- GeO8Ti3 (Amm2): DFT (r2SCAN) V/N 10.2 Å³ per atom
- Se4SrTb2 (Pnma): hybrid DFT (HSE06) (remark: 4f levels left out) calculated bandgap energy 2.18 eV